Computed values

Q: What does LDA give for Cr4MoN5 (space group P-6m2)?
A: The electronic DOS in a window of about ±0.2 eV centered on the Fermi energy is 0.671 states/eV per atom.

Task: estimate the r2SCAN+rVV10 result for PdPtTe2 (space group C2/m).
Answer: electronic DOS in a window of about ±0.2 eV centered on the Fermi energy 0.496 states/eV per atom